Simulation summary

Crystal & Symmetry & Theory & Calculated band gap [eV] \\
\hline
rhombohedral Ru$_2$CoNi$_2$Al$_3$ & No. 160 & DFT-LDA & 0.0 \\